When interstitial O in the HfO2/Si(001) interface region (0.5 Å into the amorphous HfO2 from interface 1, the upper (001) face of Si against HfO2, bonded to 1 Hf + 2 Si at charge 0, bonded to 1 Hf + 1 Si at charge -2) is calculated with HSE (remark: one site in one model; includes a wider rearrangement of the stack; its rebonding leaves an atom further out short of a bond; the defect moves or rebonds away from this site; not converged with the cell's size; this method missed its lab check), the effective correlation energy U_eff at charge state -1 is -4.44 eV.
We ran HSE06 on r2SCAN geometries on a Ga atom (neighbours O at 1.86, 1.88 and 1.95 Å; nearest metal Zn at 2.93 Å; 1.71 Å from the defect) with the most spin in its sphere at an O vacancy with one H 2.1 Å away (charge 0; as H on metal; the missing O was bonded to 1 Ga and 3 Zn; the metals nearest to the vacant site are Ga at 1.7 Å, Zn at 2.1 Å, Zn at 2.4 Å, Zn at 2.4 Å and Zn at 3.3 Å) in a-Ga-Zn-O (cation ratio Ga:Zn = 1:2) (remark: not checked against measurements; a learned potential made the glass; it may ionize in a larger cell; this method's Ga and In couplings were 30 to 70% too small in two measured radicals; the isotropic part lacks core polarization; this form is never the stable one in HSE06) and found that its isotropic ⁶⁹Ga hyperfine interaction A_iso is 2955 MHz, its principal value of A(⁶⁹Ga) with the smallest magnitude is 2890 MHz, its ⁶⁹Ga hyperfine coupling Ayy (intermediate-magnitude principal value) is 2891 MHz and its principal value of A(⁶⁹Ga) with the largest magnitude is 3083 MHz.
We ran r2SCAN+rVV10 on the band of the skeletal bend at Mo bonded to five C and O (mixed with the skeletal bend at C bonded to Mo and O; 2 modes per cell) at the reacting site after the step Mo(CO)6 → Mo(CO)5* + CO on α-cristobalite SiO2(101) with 4.9 single silanols per nm² (1.6 nm² cell) (remark: the product may have lower forms) and found that its fraction of the band's vibrational character from the assigned motion is 47 %.
We ran r2SCAN+rVV10//rev-vdW-DF2 on the reaction cyclo[C(CH3)CH(SiI2)CHCHCH]* → cyclo[C(CH3)CH(SiI)CHCHCH]* + I* on Sc/Si-terminated ScSi(010) (axes c < a < b) (remark: the same calculation in rev-vdW-DF2 missed its lab check) and found that its ETS − EIS, with the adsorbed reactant as initial state is 0.11 eV.
We ran HSE06 on r2SCAN geometries on an O atom (bonded to 2 In and 1 Ga; 3.39 Å from the defect) at an O vacancy holding one H (charge +1; as H on metal; the missing O was bonded to 3 In and 1 Ga; nearest metals In at 2.0 Å, In at 2.1 Å, Ga at 2.4 Å, In at 2.6 Å and In at 3.8 Å) in a-In-Ga-O (cation ratio In:Ga = 1:1) (remark: such values missed their lab check; a learned potential made the glass) and found that its C_Q(¹⁷O) is 3.14 MHz.
When the point defect Li_Zr in monoclinic ZrO2 (P2_1/c) (charge -1, atom: Zr with 6 O at 2.05 to 2.23 Å, 3.7 Å from the defect) is calculated with r2SCAN ΔSCF (remark: such values missed their lab check, which had only other elements), the Zr 3d core-level shift (CLS) referenced to the ideal bulk crystal is -0.13 eV, the Zr 3d initial-state CLS vs. defect-free bulk is -0.13 eV and the final-state contribution to the Zr 3d core-level shift relative to the perfect crystal is 0.00 eV.
We ran LDA on PBEsol geometries on randomly placed I atoms on Ru sites in Ru (P6_3/mmc) (concentration of 3.1 per 100 host sites) and found that its g(EF), electronic density of states per atom at the Fermi level is 0.82 states/(eV atom).
When the gas-phase reaction TaH2I3 + H2 → TaH3I2 + HI is calculated with transition-state theory with Eckart tunneling on r2SCAN-D4//ωB97X-D3(BJ) (remark: the same calculation in ωB97M-V missed its lab check on rates), the common logarithm of the high-pressure limiting rate coefficient in cm³ molecule⁻¹ s⁻¹ at 100 °C is -32.0, the common logarithm of the high-pressure limiting rate coefficient in cm³ molecule⁻¹ s⁻¹ at 200 °C is -27.6, the common logarithm of the high-pressure limiting rate coefficient in cm³ molecule⁻¹ s⁻¹ at 300 °C is -24.7 and the common logarithm of the high-pressure limiting rate coefficient in cm³ molecule⁻¹ s⁻¹ at 400 °C is -22.7.
When the point defect Ag_Hf in ZrHfO4 (Pc) (polar orthorhombic phase, Hf and Zr in alternate (001) planes, charge -2, spin 1/2, about C1 symmetry, nucleus: Zr with 7 O at 2.05 to 2.24 Å, 3.44 Å from the atom with the most spin) is calculated with PBEsol on HSE06 geometries (remark: hardly checked against measurements for such a metal; the isotropic part lacks core polarization), the b(⁹¹Zr) (axial hf coupling, A∥ = a + 2b) is -0.29 MHz.
We ran r2SCAN+rVV10//rev-vdW-DF2 on the reaction AlH3(N(CH3)3)* → AlH2(N(CH3)3)* + H* on Al-terminated RuAl(100) precovered with 2.5 Me-amd per nm² (1.61 nm² cell, Me-amd: N,N'-dimethylacetamidinate) (remark: the same calculation in rev-vdW-DF2 missed its lab check on clean surfaces' barriers) and found that its ETS − EIS, with the adsorbed reactant as initial state is 0.90 eV.
When an O atom (bonded to 1 In and 2 Ga; 2.63 Å from the defect) at interstitial H (charge -1; as a hydroxyl; nearest metals Ga at 2.3 Å, Ga at 2.3 Å, Ga at 2.7 Å, In at 2.8 Å and In at 2.9 Å) in a-InGaZnO (In:Ga:Zn = 2:3:1) is calculated with r²SCAN (remark: not checked against measurements; a learned potential made the glass; metals trap two of the electrons, and in HSE06 such forms are almost never as stable as charge +1; without the cell's charged background, about 0.2 eV higher per unit of positive charge; with the core hole its sign may differ), the O 1s BE shift (initial state only) vs. mean O BE of the defect-free film is 0.58 eV and the initial-state contribution to the O 1s binding energy shift, referenced to the same atom with no defect present is 0.07 eV.
We ran ωB97M-V/SMD//B3LYP-D4 on the intermediate in the aqueous cleavage of the Si-C bond of Si(OH)F2-CH3 (a cluster model of a low-k organosilicate) by NH2O⁻ (3 further explicit waters, etchant at 1 mol/L, associative path; at this point: adduct) and found that its Wiberg bond index of the Si–C bond to the leaving group is 0.70, its IAO atomic charge at the Si centre is 1.79 e and its IAO charge on the leaving C is -0.91 e.